Calculated properties

Sr4MoRuO8 in Cmmm was studied in DFT-PBE, where its crystallographic density Dx equals 5.693 g/cm^3, its nearest-neighbor distance averaged over all atoms equals 2.125 Å, its unit-cell edge length a equals 5.526 Å, its lattice constant b equals 12.91 Å, its cell length c equals 5.524 Å and its mean nearest-neighbour (NN) distance of ruthenium for a coordination number of 6 equals 2.042 Å. Within DFT-PBEsol, Ru2CoPt4Ge2Si2 in P3m1 is found to have a crystallographic density Dx of 12.62 g/cm^3, a nearest-neighbor distance averaged over all atoms of 2.473 Å, a unit-cell edge length a of 4.067 Å, a cell length c of 11.42 Å, a mean nearest-neighbour (NN) distance of cobalt for a coordination number of 11 of 2.769 Å and a mean nearest-neighbour (NN) distance of platinum for a coordination number of 11 of 2.740 Å. M-carbon (C) was studied in DFT (r2SCAN), where its crystallographic density Dx equals 3.366 g/cm^3, its nearest-neighbor distance averaged over all atoms equals 1.522 Å, its unit-cell edge length a equals 9.170 Å, its lattice constant b equals 2.518 Å, its cell length c equals 4.138 Å and its conventional-cell β equals 97.02 °. Experimentally, C (pyrolytic carbon) has a density of 2.21 g/cm³. Na3LiTa4O12 in R32 was studied in DFT (r2SCAN), where its crystallographic density Dx equals 7.123 g/cm^3, its nearest-neighbor distance averaged over all atoms equals 2.041 Å, its unit-cell edge length a equals 5.426 Å, its cell length c equals 27.20 Å, its mean nearest-neighbour (NN) distance of lithium for a coordination number of 3 equals 2.154 Å and its mean nearest-neighbour (NN) distance of sodium for a coordination number of 3 equals 2.318 Å.